First-principles data

crystal	symmetry	case	theory	shortest carbon-nitrogen distance [Å]	distance from C to the nearest ideal N lattice site (vacant) [Å]	shortest C–V_Zr distance [Å]
cubic ZrN	Fm-3m, #225	C bound to the Zr vacancy, C next to 1 N, host N displaced off the lattice sites	DFT (r2SCAN)	1.33	0.38	2.7